ZnLaSi (space group Imma, #74); DFT (PBEsol); density of states within about 0.2 eV of the Fermi level 0.555 states/eV per atom; shear modulus (Hill average) 49.39 GPa; Young's modulus (Hill average) 123.3 GPa; Drude plasma energy (mean over directions) 3.181 eV; resistivity times mean free path, ρλ (mean over directions) 22.01 10⁻¹⁶ Ω m²; Poisson's ratio (Hill average) 0.248
Al2In (space group I4/mmm, #139); AM05; density of states within about 0.2 eV of the Fermi level 0.440 states/eV per atom
SnPt2Co (space group P4/mmm, #123); MVS (remark: not the ground state); density of states within about 0.2 eV of the Fermi level 0.989 states/eV per atom; mean Fermi velocity 2.275 10⁵ m/s; spin polarisation near the Fermi level -70.43 %; largest spin moment on one atom 1.873 μB
TlZr2 (space group I4/mmm, #139); optB88-vdW; density of states within about 0.2 eV of the Fermi level 1.006 states/eV per atom; mean Fermi velocity 3.243 10⁵ m/s
In4GaAsBi4 (space group Imm2, #44); DFT (PBEsol); density of states within about 0.2 eV of the Fermi level 0.109 states/eV per atom; shear modulus (Hill average) 15.69 GPa; Young's modulus (Hill average) 41.62 GPa; Poisson's ratio (Hill average) 0.326; longitudinal speed of sound in a polycrystal 2.967 km/s; transverse speed of sound in a polycrystal 1.507 km/s
GeSi8C (space group R3m, #160), (10-10)-plane biaxial strain: +1%; DFT (PBEsol); density of states within about 0.2 eV of the Fermi level 0.090 states/eV per atom; energy relative to the unstrained cell 2.312 meV/atom; mean in-plane stress, positive in tension 2.009 GPa
AlSr3O (space group Pm-3m, #221); r2SCAN meta-GGA; density of states within about 0.2 eV of the Fermi level 0.890 states/eV per atom
AgMgSn (space group I4mm), on the lattice of AgInSn; r²SCAN+SOC; density of states within about 0.2 eV of the Fermi level 0.358 states/eV per atom
Zn2NbTi (space group P4/mmm, #123), [100] axis strained uniaxially by +2%; PBEsol+SOC; density of states within about 0.2 eV of the Fermi level 0.690 states/eV per atom; mean Fermi velocity 3.713 10⁵ m/s
Al2AgNiRu (space group I4mm, #107), (001)-plane biaxial strain: +1.5%; LDA (VWN); density of states within about 0.2 eV of the Fermi level 0.406 states/eV per atom
IrPtGeSi (space group Pmc21); r2SCAN meta-GGA; density of states within about 0.2 eV of the Fermi level 0.132 states/eV per atom
Ni2RuGe4 (space group R-3m, #166); DFT (PBEsol); density of states within about 0.2 eV of the Fermi level 0.497 states/eV per atom; shear modulus (Hill average) 53.79 GPa; Young's modulus (Hill average) 143.9 GPa; elastic constant C11 191.5 GPa; elastic constant C12 135.6 GPa; elastic constant C13 102.6 GPa
NbVW (space group P-3m1), +3.6% shear strain between [0001] and [1-100]; r2SCAN meta-GGA; density of states within about 0.2 eV of the Fermi level 1.085 states/eV per atom; energy relative to the unstrained cell 3.138 meV/atom; shear stress 1.977 GPa
Ca2RhNiGe2 (space group P-4m2); HISS; density of states within about 0.2 eV of the Fermi level 0.628 states/eV per atom; elastic constant C11 126.5 GPa; elastic constant C12 17.63 GPa; elastic constant C13 49.76 GPa; elastic constant C33 93.64 GPa; elastic constant C44 37.59 GPa
ZrZnSb2 (space group Amm2), on the lattice of ZrAlSb2; r2SCAN meta-GGA; density of states within about 0.2 eV of the Fermi level 0.579 states/eV per atom; Drude plasma energy (mean over directions) 4.918 eV; resistivity times mean free path, ρλ (mean over directions) 13.59 10⁻¹⁶ Ω m²
CaCuO2 (space group P4/mmm), +3% biaxial strain in the (100) plane; DFT-LDA; density of states within about 0.2 eV of the Fermi level 0.172 states/eV per atom; mean Fermi velocity 6.782 10⁵ m/s; energy relative to the unstrained cell 14.86 meV/atom; mean in-plane stress, positive in tension 6.737 GPa
HgZn2YMg (space group I-4m2, #119); HSEsol; density of states within about 0.2 eV of the Fermi level 0.436 states/eV per atom
Ta4Ti (space group R-3m, #166), (0001)-plane biaxial strain: -3.6%; r2SCAN meta-GGA; density of states within about 0.2 eV of the Fermi level 1.481 states/eV per atom; energy relative to the unstrained cell 43.47 meV/atom; mean in-plane stress, positive in tension -10.80 GPa
full-Heusler TiRh2Mn, keeping the MnRh2Ga lattice; optB86b-vdW; density of states within about 0.2 eV of the Fermi level 0.361 states/eV per atom; spin polarisation near the Fermi level -19.14 %; largest spin moment on one atom 3.627 μB
ordered LuW0.5Mo0.5 (space group P4mm, #99), keeping the Sc2WMo lattice; r²SCAN+SOC; density of states within about 0.2 eV of the Fermi level 0.700 states/eV per atom; mean Fermi velocity 3.793 10⁵ m/s
Ti2As (space group P-62m, #189); DFT (PBEsol) (remark: doubtful: the average over energy may be far from the value at the Fermi level itself, and can even change the other way); density of states within about 0.2 eV of the Fermi level 1.150 states/eV per atom
Sc3P2Se (space group Immm); OFR2; density of states within about 0.2 eV of the Fermi level 0.293 states/eV per atom
PdAg (space group I4_1/amd, #141); r2SCAN meta-GGA; density of states within about 0.2 eV of the Fermi level 0.287 states/eV per atom; Drude plasma energy (mean over directions) 4.809 eV; Drude plasma energy (in the basal plane) 4.903 eV; Drude plasma energy (along c) 4.614 eV; resistivity times mean free path, ρλ (mean over directions) 17.51 10⁻¹⁶ Ω m²; resistivity times mean free path, ρλ (in the basal plane) 17.35 10⁻¹⁶ Ω m²
AuBaSi (space group P-6m2, #187); r2SCAN meta-GGA; density of states within about 0.2 eV of the Fermi level 0.723 states/eV per atom; mean Fermi velocity 4.213 10⁵ m/s; Drude plasma energy (mean over directions) 4.453 eV; Drude plasma energy (in the basal plane) 5.364 eV; Drude plasma energy (along c) 1.389 eV; resistivity times mean free path, ρλ (mean over directions) 17.04 10⁻¹⁶ Ω m²